At the r²SCAN level, TaYB₄ (space group P6/mmm) shows a field gradient Vzz (Y) of -0.85 ×10²¹ V/m², a field gradient's asymmetry (Y) of 0.00, a field gradient Vzz (Ta) of 3.87 ×10²¹ V/m², a field gradient's asymmetry (Ta) of 0.00, a quadrupole coupling size (Ta) of 297 MHz and a highest NQR line (Ta) of 63.6 MHz.
According to r²SCAN, ordered Sc₃In₀.₂₅Al₀.₇₅ (space group P4/mmm) has a resistivity times mean free path along worst axis of 27.3 ×10⁻¹⁶ Ω m² and a spin polarisation of current of 16 %.
According to r2SCAN+U, EuMoO4 (space group I41/a) has a mean spins with what they induce (Eu) of 6.99 μB.
At the r2SCAN+U level, Cu₂Al₆O₁₇B₄ (space group Cm) shows a nearest neighbours (B–O) of 1.36 Å, a nearest neighbours (Al–O) of 1.79 Å and a nearest neighbours (Cu–O) of 1.86 Å.
According to r²SCAN, Ag3Pd3IrO8 (space group C2/m) has an energy of formation of -0.46 eV/atom.
According to r2SCAN+rVV10, ordered ZnTe₀.₂₅Se₀.₇₅ (space group P-43m) has a bulk modulus of 63 GPa.
At the r²SCAN level, Au5ZnSb (space group P4/mmm) shows an interband ε2 (0.5 eV) of 121, an interband ε2 (0.75 eV) of 88, an interband ε2 (1 eV) of 39, an interband ε2 (1.25 eV) of 24, an interband ε2 (1.5 eV) of 15 and an interband ε2 (2 eV) of 12.
According to r²SCAN, In₅NbHf₆ (space group Cmmm) has a states at the Fermi level of 0.56 per eV per atom.
According to r²SCAN, OsInBa₂O₆ (space group Fm-3m) has an electrons per atom (filled shells, Os 5d) of 5.2, a band centre from the valence band top (filled shells, Os 5d) of -4.46 eV, an electrons per atom (filled shells, O 2p) of 5.1 and a band centre from the valence band top (filled shells, O 2p) of -3.47 eV.
At the r2SCAN+U level, V₆MgO₁₅ (space group P1) shows an elastic constant (C24) of -8.6 GPa, an elastic constant (C25) of 3.4 GPa, an elastic constant (C26) of 5.4 GPa, an elastic constant (C34) of -11.5 GPa, an elastic constant (C35) of 6.4 GPa and an elastic constant (C36) of -2.5 GPa.
At the r²SCAN level, AgIn8Bi2 (space group C2/m) shows an interband ε2 (0.5 eV) of 164, an interband ε2 (0.75 eV) of 115, an interband ε2 (1 eV) of 73, an interband ε2 (1.25 eV) of 52, an interband ε2 (1.5 eV) of 44 and an interband ε2 (2 eV) of 25.
At the r²SCAN level, AlZn₂Ca₂ (space group Immm) shows a bulk modulus of 48 GPa.
According to HSE06, Ag2Sn3Se4 (space group C2/m) has a calculated band gap of 0.52 eV.
According to r²SCAN, Ru₃Er₂Ge₅ (space group Ibam) has a mean interband ε2 from 800 to 2500 nm of 24.
At the HSE06 level, BaV10O17 (space group C2/c) shows a calculated least direct gap of 1.99 eV.
According to r²SCAN, Sc3TaRu4 (space group I4/mmm) has an absorption of a small sphere in water (400 to 700 nm) of 11 μm²/μm³ and an absorption of a small sphere in water (700 to 1350 nm) of 7.3 μm²/μm³.
At the r²SCAN level, RbCeO₅As (space group C2/c) shows a nearest neighbours (As–O) of 1.70 Å, a nearest neighbours (Ce–O) of 2.09 Å and a nearest neighbours (Rb–O) of 2.75 Å.
According to r2SCAN+rVV10, PbRb₄Br₆ (space group R-3c) has an energy above hull of 0.0 meV/atom, a cohesive energy of 3.14 eV/atom, a density of 4.15 g/cm³ and a formation energy with spin-orbit coupling of -1.725 eV/atom.
At the r²SCAN level, Re₂Yb₃O₁₀ (space group C2/m) shows an energy of formation of -2.58 eV/atom.
At the r²SCAN level, Cs3Cd2F7 (space group I4/mmm) shows an energy above hull of 0.0 meV/atom, a cohesive energy of 3.62 eV/atom and a density of 5.29 g/cm³.
At the r²SCAN level, IrRhLa₂As₂O₂ (space group P-4m2) shows a colour CIELAB (L*) of 67, a colour CIELAB (a*) of -7, a colour CIELAB (b*) of 0.00 and a colour CIELAB (C*) of 7.
At the r²SCAN level, RuFe₂Si (space group Pmmm) shows a plasma frequency of 3.68 eV, a rms Fermi velocity of 3.91 ×10⁵ m/s, a resistivity times mean free path of 15.6 ×10⁻¹⁶ Ω m², a lowest plasma frequency of 1.24 eV, a highest plasma frequency of 4.56 eV and a resistivity times mean free path along best axis of 10.7 ×10⁻¹⁶ Ω m².
At the r²SCAN level, PtLa₂P₂ (space group P6₃/mmc) shows an electrons per atom (filled shells, P 3p) of 3.8 and a band centre from the Fermi level (filled shells, P 3p) of -2.72 eV.
According to HSE06, Ba2ZnSb2 (space group Cmc21) has a calculated least direct gap of 0.81 eV, a calculated band gap with spin-orbit coupling of 0.67 eV and a calculated least direct gap with spin-orbit coupling of 0.67 eV.